DFT results

GGA-PBEsol predicts that Li2HPS4 (P1) has a directionally averaged hole effective mass (harmonic mean) of 1.507 m₀ and a highest phonon frequency at q = 0 for the cell used in the calculation of 2304 cm-1.

TASK gives ordered Sn0.75Ge0.25Se (Cmc21) a directionally averaged hole effective mass (harmonic mean) of 0.442 m₀.

r2SCAN+D3(BJ)-ATM gives ordered GaP0.4Sb0.6 (Imm2) a directionally averaged hole effective mass (harmonic mean) of 0.122 m₀.

r2SCAN+D3(BJ) predicts that a free-standing 2D crystal of ordered HfS1.2Se0.8 (C2/m) (2 layers) has a directionally averaged hole effective mass (harmonic mean) of 0.235 m₀.

TASK gives AlIn2GaTeSeS2 (Pm) a directionally averaged hole effective mass (harmonic mean) of 0.596 m₀.

GGA-PBEsol predicts that BaMg2PNO8 (P3) (remark: doubtful) has a directionally averaged hole effective mass (harmonic mean) of 4.327 m₀.

r2SCAN+D3(BJ) gives ScSe2 (scandium selenide) (P-1) a directionally averaged hole effective mass (harmonic mean) of 0.405 m₀.

GLLB-SC predicts that Pb2CN2Br2 (C2/m) has a directionally averaged hole effective mass (harmonic mean) of 0.744 m₀.